Computed values

DFT-r2SCAN gives YZn₁₁Ge (C2/m, No. 12) an imaginary part of the interband dielectric function at 0.5 eV of 81, an imaginary part of the interband dielectric function at 0.75 eV of 57, an imaginary part of the interband dielectric function at 1 eV of 56, an imaginary part of the interband dielectric function at 1.25 eV of 53, an imaginary part of the interband dielectric function at 1.5 eV of 44 and an imaginary part of the interband dielectric function at 2 eV of 39.
DFT-r2SCAN predicts that Sc₂AgZn₃ (Fmmm, No. 69) has a ratio of absorption cross-section to particle volume for a small sphere suspended in water at wavelengths of 400 to 700 nm of 25 μm²/μm³ and a ratio of absorption cross-section to particle volume for a small sphere suspended in water at wavelengths of 700 to 1350 nm of 6.0 μm²/μm³.
r²SCAN shifted to the HSE06 gap + SOC predicts that ZnUO4 (Cmmm) has a direct absorption edge (α = 1 μm⁻¹) of 3.58 eV, a calculated excess of the optical onset over the energy gap of 0.15 eV, a direct absorption edge (α = 10 μm⁻¹) of 3.86 eV, an optical absorption coefficient for vertical transitions at a wavelength of 589 nm of 0.00 per μm and a photovoltaic efficiency limit of a 0.5 μm film from direct optical transitions of 1.0 %.
DFT-r2SCAN gives HfPd4Au3 (P4/mmm) an elastic constant C11 of 233 GPa, an elastic constant C12 of 135 GPa, an elastic constant C13 of 152 GPa, an elastic constant C33 of 222 GPa, an elastic constant C44 of 83.9 GPa and an elastic constant C66 of 64.9 GPa.
r²SCAN+U predicts that CaLa₂CoO₆ (P1̄, No. 2) has a conduction-band effective mass at 6° from the c axis of 6.1 m_0, an electron effective mass along a direction 24° from [100] of 18 m_0 and an electron effective mass at 11° from the normal to the ac plane of 37 m_0.
DFT-r2SCAN predicts that Sc₂AgIn (Fm3̄m, No. 225) has a number of electrons in occupied 5p states per In atom of 3.0 and an occupied In 5p band center relative to the Fermi level of -2.17 eV.
DFT-r2SCAN predicts that TlPbYF₆ (P4₂nm, No. 102) has a number of electrons in occupied 6p states per Pb atom of 0.6, an occupied Pb 6p band center relative to the valence band maximum of -3.53 eV, a number of electrons in occupied 4d states per Y atom of 1.0, an occupied Y 4d band center relative to the valence band maximum of -3.35 eV, a number of electrons in occupied 2p states per F atom of 5.6 and an occupied F 2p band center relative to the valence band maximum of -2.78 eV.
r²SCAN+U predicts that Rb₃BaPu₂O₉ (Cm, No. 8) has a number of electrons in occupied 5f states per Pu atom of 4.7, an occupied Pu 5f band center relative to the valence band maximum of -2.38 eV, a number of electrons in occupied 2p states per O atom of 4.7 and an occupied O 2p band center relative to the valence band maximum of -2.47 eV.
r²SCAN+U predicts that Ba2CuMnAl2F14 (C2/c) has a formation energy of -3.58 eV/atom.
DFT-r2SCAN predicts that MnCuAu₂ (I4/mmm, No. 139) has a magnitude of the Mn spin magnetic moment with spin-orbit coupling of 4.18 μB.
DFT-r2SCAN predicts that Y5Sn3Ge (P63/mcm) has an EFG Vzz (Sn) of 8.47 ×10²¹ V/m², an asymmetry parameter of the electric field gradient at Sn of 0.43, an EFG Vzz (Ge) of 13.8 ×10²¹ V/m², an asymmetry parameter of the electric field gradient at Ge of 0.00, a modulus of the germanium nuclear quadrupole coupling e²Qq/h of 65.4 MHz and a highest Ge NQR frequency of 10.9 MHz.
r²SCAN+U predicts that K₂TlNp₂O₇ (P1̄, No. 2) has a formation energy of -2.58 eV/atom.
DFT-r2SCAN predicts that Y₃CoSi₃ (C2/m, No. 12) has a Bader partial charge averaged over Y sites of 1.55 e, a Bader partial charge averaged over Co sites of -0.65 e and a Bader partial charge averaged over Si sites of -1.33 e.
r²SCAN+rVV10 gives Sr₅Sn₂Sb₆ (Pbam, No. 55) a number of electrons in occupied 5s states per Sn atom of 1.4, an occupied Sn 5s band center relative to the valence band maximum of -8.06 eV, a number of electrons in occupied 5p states per Sn atom of 2.6, a number of electrons in occupied 5s states per Sb atom of 1.7, an occupied Sb 5s band center relative to the valence band maximum of -8.85 eV and a number of electrons in occupied 5p states per Sb atom of 4.3.
DFT-r2SCAN gives Pa₂OsSi₂ (Immm, No. 71) a number of electrons in occupied 3p states per Si atom of 2.5 and an occupied Si 3p band center relative to the Fermi level of -3.56 eV.
DFT-r2SCAN predicts that La₃Au₄Si₄ (Immm, No. 71) has an average interband contribution to Im(ε) in the 800–2500 nm range of 29.